Simulation summary

Crystal & System & Functional & Remark & ²H quadrupolar coupling constant (C_Q) [MHz] & η$_{Q}$ \\
\hline
non-crystalline In–Ga–Zn oxide with [In]:[Ga]:[Zn] = 3:1:1 & H atom (neighbours Zn at 1.76 Å (which has 3 O), In at 1.91 Å (5 O), In at 2.01 Å (5 O); nearest O at 2.49 and 2.57 Å) at an O vacancy with one H 3.6 Å away (charge -1; as H on metal; the missing O was bonded to 2 In and 1 Zn; the metals nearest to the vacant site are In at 1.6 Å, In at 2.1 Å, In at 2.2 Å, Zn at 2.6 Å and Zn at 3.1 Å) & HSE06 on r²SCAN geometries & such values missed their lab check, which had only other elements; a learned potential made the glass; it may ionize in a larger cell; metals trap two of the electrons, and in HSE06 such forms are almost never as stable as charge +1 & -0.050 & 0.10 \\
non-crystalline In–Ga–Zn oxide with [In]:[Ga]:[Zn] = 10:1:1 & H atom (neighbours Ga at 1.59 Å (which has 3 O), Ga at 1.92 Å (4 O); nearest O at 2.36 and 2.48 Å) at an O vacancy holding two H (charge 0; as two H on metals; the missing O was bonded to 2 Ga and 1 Zn; nearest metals Ga at 1.6 Å, Ga at 2.1 Å, Zn at 2.1 Å, Ga at 3.2 Å and In at 3.5 Å) & r²SCAN & such values missed their lab check, which had only other elements; a learned potential made the glass; includes a lasting rearrangement of the glass & 0.084 & 0.11 \\
amorphous In-Ga-O with In:Ga = 2:1 & H atom (neighbours Ga at 1.53 Å (which has 3 O), In at 2.38 Å (5 O); nearest O at 2.40 and 2.57 Å) at an O vacancy holding one H (charge -1; as H on metal; the missing O was bonded to 2 In and 2 Ga; nearest metals In at 1.6 Å, In at 2.0 Å, Ga at 2.2 Å, Ga at 3.0 Å and Ga at 3.3 Å) & LAK on r²SCAN geometries & such values missed their lab check, which had only other elements; a learned potential made the glass; it may ionize in a larger cell; metals trap two of the electrons, and in HSE06 such forms are almost never as stable as charge +1; includes a lasting rearrangement of the glass & 0.090 & 0.06 \\
amorphous Ga-Zn oxide (Ga:Zn = 2:1) & H atom (neighbours Ga at 1.54 Å (which has 3 O); nearest O at 2.46 and 2.59 Å) at interstitial H (charge -1; as H on metal; nearest metals Ga at 1.5 Å, Ga at 2.6 Å, Ga at 2.8 Å, Ga at 3.1 Å and Zn at 3.1 Å) & LAK on r²SCAN geometries & such values missed their lab check, which had only other elements; a learned potential made the glass; usually not the lowest form at this charge; includes a lasting rearrangement of the glass & 0.086 & 0.08 \\